{"compound": "Zr5CuBi3", "space_group": "P6_3/mcm", "method": "a learned potential, quasi-harmonic to first order, on a structure that the potential relaxed and DFT didn't", "mean linear thermal expansion at 300 K by a learned potential [10⁻⁶/K]": 10.0, "mean linear thermal expansion from 300 to 1000 K by a learned potential [10⁻⁶/K]": 10.2, "mean Grüneisen parameter at 300 K by a learned potential": 1.85, "thermal pressure coefficient at 300 K by a learned potential [MPa/K]": 3.45, "thermal expansion along a at 300 K by a learned potential [10⁻⁶/K]": 9.3, "thermal expansion along b at 300 K by a learned potential [10⁻⁶/K]": 9.3}
{"compound": "PdPtBi4", "space_group": "P4/mmm", "method": "r2SCAN+rVV10", "density [g/cm³]": 12.16, "energy above competing phases [meV/atom]": 36, "cohesive energy [eV/atom]": 3.67, "states at Fermi level [per eV per atom]": 0.33}
{"compound": "BaScO2(OH)", "space_group": "Pmc2_1", "method": "r2SCAN", "largest longitudinal piezoelectric stress coefficient [C/m²]": 1.34, "largest longitudinal piezoelectric strain coefficient [pC/N]": 15.1, "largest longitudinal piezoelectric voltage coefficient [mV m/N]": 54.7, "largest piezoelectric shear coefficient [pC/N]": 19.9, "hydrostatic piezoelectric coefficient [pC/N]": 6.3, "largest coupling of a longitudinal thickness vibration [%]": 4.7}
{"compound": "CsAu4", "space_group": "Fmmm", "method": "r2SCAN", "net magnetic moment [μB per atom]": 0.00}